Calculated properties

## FeAlSn (I4mm)
r²SCAN+SOC results
magnetic moment per atom: 0.33 μB per atom

## Mn4CoPtNi4 (P4/m), +3% biaxial strain parallel to (001)
r2SCAN results
remark: not the ground state
magnetic moment per atom: 1.98 μB per atom

## Ni6AgAu (P4/mmm), moments aligned ferromagnetically
PBEsol results
magnetic moment per atom: 0.40 μB per atom

## Y2MnIr4As3 (P-4m2)
MGGAC results
remark: not the ground state
magnetic moment per atom: 0.35 μB per atom

## TiCo7 (Fm-3m), -1.5% biaxial strain parallel to (001)
vdW-DF2 results
magnetic moment per atom: 0.90 μB per atom

## CrIrPd6 (P4/mmm)
AM05 results
remark: doubtful
magnetic moment per atom: 0.24 μB per atom

## VIn2AlO6 (R3)
LDA results
magnetic moment per atom: 0.20 μB per atom

## MnFe8Pd3 (Pmmm)
MS1 results
magnetic moment per atom: 2.30 μB per atom

## Co2Cu4AgAl (Pmm2)
r2SCAN results
magnetic moment per atom: 0.36 μB per atom

## ScMn2Ga4 (I4/mmm)
r2SCAN results
magnetic moment per atom: 0.81 μB per atom

## CdMnOS (P4/nmm)
r2SCAN results
remark: not the ground state
magnetic moment per atom: 1.15 μB per atom

## Ru6CoIr (Pm-3)
GAM results
magnetic moment per atom: 0.16 μB per atom

## Co6SiSb (P4/mmm)
PBEsol results
magnetic moment per atom: 0.19 μB per atom

## GdAg2In (Fm-3m), sheared by +4.5% between the [110] and [001] axes
vdW-DF-cx+U+SOC results
magnetic moment per atom: 1.79 μB per atom

## Ge2MnTe4 (R-3m)
rev-vdW-DF2 results
magnetic moment per atom: 0.43 μB per atom

## W2MnPtNi2 (P4mm)
WC results
remark: not the ground state
magnetic moment per atom: 0.51 μB per atom

## Zr2CrMnCo2 (Cmcm)
HSE06 results
remark: doubtful: it relaxed to a cell whose proportions differ from the given one's by over 8%
magnetic moment per atom: 1.51 μB per atom

## Zr5MnSb3 (P6_3/mcm), moments aligned ferromagnetically
r2SCAN results
magnetic moment per atom: 0.32 μB per atom

## MnRhCoSi (F-43m), -3% equibiaxial strain in (001), other strain components zero
WC results
magnetic moment per atom: 1.23 μB per atom

## Sr2CuP2O8 (C2/m)
HSE06 results
magnetic moment per atom: 0.08 μB per atom

## Eu4Sb2O (I4/mmm), +0.8% biaxial strain in the (001) plane
PBEsol results
magnetic moment per atom: 4.00 μB per atom

## Pd3Co2In2 (C2/m)
PBEsol results
magnetic moment per atom: 0.45 μB per atom

## Ca2FeN2 (C2/m)
HSE06 results
remark: not the ground state
magnetic moment per atom: 0.60 μB per atom

## CuCoPtPd (Pmmm)
PBEsol+SOC results
magnetic moment per atom: 0.64 μB per atom

## Co3Ni (P-6m2), at p = 16 GPa
AM05 results
magnetic moment per atom: 1.32 μB per atom

## CrPt2In (P4/mmm), +2.4% biaxial strain parallel to (001)
optB88-vdW results
magnetic moment per atom: 0.00 μB per atom

## MgMn4S3Se2 (R3m), lattice fixed to that of MgCd4S3Se2
LDA results
magnetic moment per atom: 2.00 μB per atom

## Co3Ir3Al5Ge (Cmm2)
rSCAN results
magnetic moment per atom: 0.17 μB per atom

## monoclinic NiWO4
mBEEF results
magnetic moment per atom: 0.33 μB per atom

## RuMn (P4/mmm)
HSE06 results
remark: doubtful: it relaxed to a cell whose proportions differ from the given one's by over 8%
magnetic moment per atom: 0.69 μB per atom

## CrNi2Te4 (C2/m)
r2SCAN results
magnetic moment per atom: 0.35 μB per atom

## Co5Pt2Pd (R3m), opposite spins on successive (11-20) layers
PBEsol results
magnetic moment per atom: 0.00 μB per atom